Calculated properties

Formula  Space group  Case  Method  Remark  Formation energy per atom [eV/atom]
RbNiSe2  C2/c  -  DFT (PBEsol)  -  -0.6
TaNi2Si2  I4/mmm  -  DFT (PBEsol)  -  -0.6
Ru7Co  Fm-3m  -  PET-OMat-S (machine-learned potential)  -  0.2
Nb2WMoO8  Cmmm  -  DFT (r2SCAN)  -  -2.4
TaNb  Pmm2  -  DFT (PBEsol)  -  0.0
LaAgAuGa2  P4/nmm  -  DFT (PBEsol)  -  -0.5
CeIn2  Cmmm  -  SevenNet-l3i5 (machine-learned potential)  -  -0.4
TaMoCN  P3m1  P3m1 order with 19% unlike pairs  PET-MAD-S 1.6 (machine-learned potential)  -  -0.6
Ta2W3Ti2  R-3m  -  SCAN  -  0.0
ordered Sn2.5Si0.5C2  Cm  -  PET-MAD-S 1.6 (machine-learned potential)  -  0.7
CsSnI2Br perovskite  P4/mmm  -  MACE-MPA-0 (machine-learned potential)  -  -1.2
TaRhCoZn  I-4m2  -  BEEF-vdW  -  -0.4
Ca2CdCuO4  Cmmm  -  DFT-LDA  -  -2.1
Zn2Cd2SeTe3  Amm2  -  MACE-MPA-0 (machine-learned potential)  -  -0.5
Cu4SiGeS6  P1  -  MS2  doubtful: it includes the strain energy of another functional's geometry  -0.3
Ga3Al3P4Sb2  P3m1  -  PBEsol+SOC  -  -0.3
NaRuO3  P2_1/m  -  DFT-LDA  doubtful  -1.5
MnOsCo6Ga4  I4/mmm  -  DFT (r2SCAN)  doubtful: it includes the strain energy of another functional's geometry  0.0
CaHfPb2O6  P4mm  -  DFT (PBEsol)  -  -2.1
Ag7In  Fm-3m  -  PET-OMat-S (machine-learned potential)  -  0.0
Co2N (dicobalt nitride)  Pbcn  -  SevenNet-l3i5 (machine-learned potential)  -  0.0
Ca3LuNP2  Immm  -  DFT (PBEsol)  -  -1.3
ordered ZnS0.5Se0.5  Cm  Cm-type order, 44% pairs of dissimilar atoms  SCAN  doubtful: it includes the strain energy of another functional's geometry  -0.9
NaAlW2O8 (sodium aluminum tungstate)  P-3m1  -  DFT (PBEsol)  -  -2.4
PbHg4S3Se2  C2/m  -  DFT (PBEsol)  -  -0.2
Co2Cu3Ni3  Pm  -  DFT (r2SCAN)  -  0.1
Ti3Co3RhAl  C222_1  -  DFT (r2SCAN)  -  -0.6
Hg3SeTe2  C2  -  DFT (PBEsol)  -  -0.1
Mg2ZrCu  P4/mmm  -  TM  doubtful: it includes the strain energy of another functional's geometry  0.0
Cu2Se3  Cmcm  -  r2SCAN+rVV10  -  0.0
Yb4P2O  I4/mmm  -  r2SCAN+D4  doubtful: it includes the strain energy of another functional's geometry  -2.2
Th2NAsO  Cm  -  DFT (PBEsol)  -  -2.3